Within r2SCAN+rVV10 with HSE06 band edges, rhombohedral CuAlO2(01-12) on a CuBr(110) substrate is found to have a valence offset (film less substrate) of -0.594 eV and a conduction offset (film less substrate) of 0.716 eV. CaO(100) on an AuI(001) substrate was studied in r2SCAN+rVV10 with HSE06 band edges, where its valence offset (film less substrate) equals -0.392 eV and its conduction offset (film less substrate) equals 2.82 eV. Within r2SCAN+rVV10 with HSE06 band edges, ZnTe(110) on a cubic GeTe(100) substrate, coincidence cell 3 is found to have a valence offset (film less substrate) of -0.753 eV and a conduction offset (film less substrate) of 0.999 eV. SrSnO3(010) on a Ba3TiS5(001) substrate was studied in r2SCAN+rVV10 with HSE06 band edges, where its valence offset (film less substrate) equals -2.79 eV and its conduction offset (film less substrate) equals -1.42 eV. Within r2SCAN+rVV10 with HSE06 band edges, F-43m ZnSe(100) on Pmc21 AlInN2(100) [wurtzite (11-20)] is found to have a valence offset (film less substrate) of 0.0168 eV and a conduction offset (film less substrate) of -0.157 eV. P3121 GeO2(10-11) on P3121 GaPO4(10-12) was studied in r2SCAN+rVV10 with HSE06 band edges, where its valence offset (film less substrate) equals -0.00326 eV and its conduction offset (film less substrate) equals -1.28 eV. Within r2SCAN+rVV10 with HSE06 band edges, La2Zr2O7(110) on a RbLaO2(10-14) substrate is found to have a valence offset (film less substrate) of -0.831 eV and a conduction offset (film less substrate) of -0.0302 eV. P63/mmc CuScO2(10-10) on P63mc InN(11-20) was studied in r2SCAN+rVV10 with HSE06 band edges, where its valence offset (film less substrate) equals -0.0461 eV and its conduction offset (film less substrate) equals 2.92 eV.